Simulation summary

CdAs2 (P41212)
functional: PET-OMAD-S (machine-learned potential)
volume: 27.0 Å³/atom